MoWZrS6 (#8), 2D sheet, 1 layer
functional: r²SCAN+D3(BJ)
cleaving energy: 0.43 J/m2

Nb2TiSi5Ge (#5)
functional: GGA-PBEsol
incompressibility: 172 GPa

V9S8 (#1), neutral vanadium-site vacancy (v_V) (site 5 of 9), 34-atom cell
functional: LDA
remark: doubtful: the average over energy may be far from the value at the Fermi level itself, and can even change the other way
electronic DOS in a window of about ±0.4 eV centered on the Fermi energy: 0.692 states/eV per atom

Al3TaTi2 (010) (#65), 5.9 Å film
functional: HISS
electronic DOS in a window of about ±0.2 eV centered on the Fermi energy: 0.823 states/eV per atom

Au12AgIn3 (Amm2), neutral Au-on-In antisite (site 2 of 2), 32-atom cell
functional: r²SCAN
electronic DOS in a window of about ±0.4 eV centered on the Fermi energy: 0.290 states/eV per atom

Sb2SSeI2 (#6), 2D sheet, 2 layers
functional: HSE06+D3(BJ)
calculated minimum direct band gap: 1.992 eV
hole effective mass m_h* harmonically averaged over directions: 1.053 m0

Pt3Ti2 (#63)
functional: EAM (force field)
mean atomic volume: 16.0 A^3/atom

Ir3Se2Te4 (110) (#12), 15.4 Å film
functional: GGA-PBEsol
surface formation energy: 1.26 J/m2

Al5TaTi4 (101) (#123), 8.3 Å film
functional: AM05
E_vac − E_F: 3.40 eV

Cu2Sr3Ba (#12)
functional: HSE06
electronic DOS in a window of about ±0.4 eV centered on the Fermi energy: 0.722 states/eV per atom

BeSr3N2O (110) (#123), 5.3 Å film
functional: GGA-PBEsol
EA: 1.84 eV

MoP (molybdenum phosphide) (#156), copper at the molybdenum position (Cu_Mo), 1 in 18
functional: LDA (VWN)
electronic DOS in a window of about ±0.4 eV centered on the Fermi energy: 0.399 states/eV per atom

CdSrBaAs2 (100) (#36), 4.5 Å film
functional: HSEsol
EA: 1.52 eV

double perovskite NbCoSr2O6 (#225), neutral oxygen self-interstitial (O_i), 40-atom cell
functional: HSE06
calculated widest DOS gap near the Fermi level E_F: 3.391 eV
calculated HOMO-LUMO energy gap ΔE_HL: 3.391 eV

Cd2OS (Cmc21), neutral O vacancy, 32-atom cell, from the pure elements
functional: r²SCAN
E_form: 2.81 eV

Ru2MnNb (#123)
functional: TASK
electronic DOS in a window of about ±0.4 eV centered on the Fermi energy: 0.522 states/eV per atom
near-E_F spin polarization: 56.94 %
maximum site-projected spin moment: 3.996 μ_B

fcc aluminum (001), 12.0 Å film
functional: r²SCAN
surface formation energy: 1.07 J/m2
experiment: Al (Fm-3m): mean surface energy = 0.98 J/m²

hexagonal nickel nitride
functional: GGA-PBEsol
electronic DOS in a window of about ±0.4 eV centered on the Fermi energy: 0.700 states/eV per atom

AlGa3N2As2 (010) (#8), 5.3 Å film
functional: PET-OMAD-S (machine-learned potential)
surface formation energy: 0.41 J/m2

In4Zn3La2Mg (#21), cadmium at the indium position (Cd_In) (site 2 of 3), 1 in 12
functional: r²SCAN
a-axis length: 6.376 Å
b: 6.382 Å
unit-cell parameter c: 11.59 Å
average distance from the dopant site to its 4 nearest neighbors: 2.730 Å
relative change in volume per atom: -0.172 %

InNb6Ta (#200)
functional: HSE06
electronic DOS in a window of about ±0.4 eV centered on the Fermi energy: 0.762 states/eV per atom

Ca2CuAl3 (P63/mmc), (10-10) surface, 14.5 Å film
functional: GGA-PBEsol
surface formation energy: 0.95 J/m2

PbSr3O4 (#221)
functional: MVS
hole effective mass m_h* harmonically averaged over directions: 0.171 m0

Mg3IrAu2 (P4/mmm), In substituting for Mg (next to 4 Au, 4 Ir and 6 Mg), 1 in 12
functional: optB88-vdW
remark: doubtful: the k-mesh, or the interpolation on it, may be too coarse
electronic DOS in a window of about ±0.4 eV centered on the Fermi energy: 0.276 states/eV per atom